| crystal | system | theory | remark | charge state with the lowest formation energy at every Fermi level in the Al0.25Ga0.75N gap [e] |
|---|---|---|---|---|
| substitutional O on the site of a threefold N with two Si and one Ga neighbours, near the Si3N4/polar Al0.25Ga0.75N interface | Al0.25Ga0.75N(0001) metal face/a-Si3N4 interface 1, 1.3 Å into the Si3N4 | HISS | one site in one model; shallow levels aren't counted | 0.00 |